Calculated properties

HfCl4 adsorbed on (0001) face of beta-Si3N4 carrying 6.0 silicon-hydrogen bonds and 6.0 NH groups per square nanometre (1.50 nm² cell) was studied in HSE06-D3(BJ)//r2SCAN+rVV10 (remark: not checked against measurements), where its adsorption energy of the intact molecule, negative when bound equals -0.89 eV.

Mo(CO)6 adsorbed on a full inhibitor layer of trimethoxy(propyl)silane (bound by Si(nPr)(OMe)3 + H* → SiC5H13O2* + CH4O; 2.8 per nm²), less one molecule per cell, on amorphous SiO2 surface with an OH density of 4.1 nm⁻² (1.45 nm² cell) was studied in ωB97M-V//r2SCAN+rVV10 (remark: not checked against measurements; one patch of a glass that a learned potential made; the slab has a lower form), where its adsorption energy of the intact molecule, negative when bound equals -0.76 eV.

H2O adsorbed on a full inhibitor layer of hexamethyldisilazane (bound by SiMe3(NHSiMe3) → Si2C6H18N* + ½ H2; 1.9 per nm²) on bare Ru(0001) surface (1.57 nm² cell) was studied in RPBE//r2SCAN+rVV10 (remark: r2SCAN+rVV10 missed its lab check on layers' densities and losses), where its adsorption energy of the intact molecule, negative when bound equals -0.05 eV.

Within optB88-vdW//r2SCAN+rVV10, methoxo(methyl)bis(methylcyclopentadienyl)hafnium adsorbed on a full inhibitor layer of ethanol (bound by EtOH → C2H5O* + ½ H2; 6.7 per nm²) on bare W(110) surface (1.48 nm² cell) (remark: not checked against measurements) is found to have an adsorption energy of the intact molecule, negative when bound of -0.95 eV.

Within ωB97M-V//r2SCAN+rVV10, benzaldehyde adsorbed on amorphous Al2O3 surface with an OH density of 7.2 nm⁻² (1.11 nm² cell) (remark: not checked against measurements; one patch of a glass that a learned potential made; the slab has a lower form) is found to have an adsorption energy of the intact molecule, negative when bound of -1.23 eV.

Within HSE06-D3(BJ)//r2SCAN+rVV10, tetrakis(dimethylamido)hafnium adsorbed on a full inhibitor layer of butylamine (bound by BuNH2 + OH* → C4H10N* + H2O; 4.2 per nm²) on amorphous HfO2 with 6.7 OH per nm² (1.19 nm² cell) (remark: not checked against measurements; one patch of a glass that a learned potential made) is found to have an adsorption energy of the intact molecule, negative when bound of -0.78 eV.

Within rev-vdW-DF2//r2SCAN+rVV10, HfI4 adsorbed on a full inhibitor layer of 3-hexyne (bound by hexyne → C6H9* + ½ H2; 2.7 per nm²) on bare Cu(111) (1.48 nm² cell) (remark: not checked against measurements; the inhibitors move aside, over an unknown barrier) is found to have an adsorption energy of the intact molecule, negative when bound of -1.05 eV.

TaCl5 adsorbed on bare Mo(110) surface (1.12 nm² cell) was studied in rev-vdW-DF2//r2SCAN+rVV10 (remark: this method missed its lab check on desorption), where its adsorption energy of the intact molecule, negative when bound equals -4.31 eV.